1. VWRuC [P-6m2, #187]: SevenNet-l3i5 (machine-learned potential) Voigt–Reuss–Hill shear modulus 56.65 GPa, aggregate Young's modulus Y (VRH) 159.1 GPa, elastic constant C11 340.7 GPa, elastic constant C12 217.5 GPa, elastic constant C13 244.2 GPa, elastic constant C33 437.6 GPa